First-principles data

- Ca2BaSb2 in No. 164, at T = 600 K: r2SCAN+rVV10 median mean free path of heat-carrying phonons 17 nm, median group velocity of heat-carrying phonons 1.9 km s⁻¹, thermal-conductivity-weighted median phonon lifetime 8.1 ps
- In3AsS3 in Cm, at 300 K: r2SCAN+rVV10 third-order force as a percentage of the second-order force for classical thermal displacements 19, percent 4-phonon contribution to τ⁻¹ of heat-carrying phonons 35, percent of lattice heat conduction due to interband phonon tunneling 3
- GaBaF5 in No. 19, electrons: r2SCAN + spin-orbit coupling thermoelectric power at 600 K and a carrier density of 1e+18 cm⁻³ -515 μV/K, thermoelectric power at 600 K and a carrier density of 1e+19 cm⁻³ -319 μV/K, thermoelectric power at 600 K and a carrier density of 1e+20 cm⁻³ -140 μV/K
- Cr3FeZn2O8 in No. 166: r2SCAN+U volume per atom 10.4 A^3/atom
- NaTaN2 in R-3m, holes: r2SCAN + spin-orbit coupling thermoelectric power at room temperature and a carrier density of 1e+18 cm⁻³ 487 μV/K, thermoelectric power at room temperature and a carrier density of 1e+19 cm⁻³ 293 μV/K, thermoelectric power at room temperature and a carrier density of 1e+20 cm⁻³ 123 μV/K, thermoelectric power at room temperature and a carrier density of 1e+21 cm⁻³ 67 μV/K
- PdBiSe in No. 198: DFT-r2SCAN total DOS at the Fermi energy calculated with SOC 0.43 per eV per atom
- MgMnInO4 in P4122: r2SCAN+U average phonon frequency of the Mg atoms 322 cm⁻¹, average phonon frequency of the Mn atoms 279 cm⁻¹, average phonon frequency of the In atoms 177 cm⁻¹, average phonon frequency of the O atoms 430 cm⁻¹
- Mn2SrAsP in No. 107: DFT-r2SCAN one-dimensional rms displacement of Sr atoms at 0 K 0.048 Å, one-dimensional rms displacement of Mn atoms at 0 K 0.046 Å, one-dimensional rms displacement of As atoms at 0 K 0.043 Å, one-dimensional rms displacement of P atoms at 0 K 0.052 Å